Computed values

Al<sub>2</sub>GaSb<sub>3</sub> [#20] was studied in DFT-PBEsol, where its aggregate shear-wave velocity V<sub>S</sub> equals 2.520 km/s and its Debye temperature derived from elastic moduli equals 271.3 K.
Within SevenNet-l3i5 (machine-learned potential), Cs<sub>3</sub>Na<sub>2</sub>P<sub>2</sub>Rb [#156] is found to have an aggregate shear-wave velocity V<sub>S</sub> of 1.581 km/s and a Debye temperature derived from elastic moduli of 156.2 K.
Within DFT-PBEsol, N<sub>3</sub>VW<sub>2</sub> [#190] is found to have an aggregate shear-wave velocity V<sub>S</sub> of 4.229 km/s and a Debye temperature derived from elastic moduli of 658.9 K.
AsMgPSn [#24] was studied in DFT-PBEsol, where its aggregate shear-wave velocity V<sub>S</sub> equals 2.438 km/s and its Debye temperature derived from elastic moduli equals 273.8 K.
Within DFT-r2SCAN, MgPt<sub>2</sub>Ta [#123] is found to have an aggregate shear-wave velocity V<sub>S</sub> of 2.447 km/s and a Debye temperature derived from elastic moduli of 323.1 K.
Within PET-MAD-S 1.6 (machine-learned potential), Mg2Cd2SeS3 [P1] is found to have an aggregate shear-wave velocity V<sub>S</sub> of 2.124 km/s and a Debye temperature derived from elastic moduli of 246.2 K.
Within EAM (force field), Ag<sub>2</sub>NiPd<sub>2</sub> [#10] is found to have an aggregate shear-wave velocity V<sub>S</sub> of 1.944 km/s and a Debye temperature derived from elastic moduli of 264.7 K.
Al<sub>2</sub>Mn<sub>3</sub>Nb [#123] was studied in DFT-HSE06, where its aggregate shear-wave velocity V<sub>S</sub> equals 3.526 km/s and its Debye temperature derived from elastic moduli equals 459.5 K.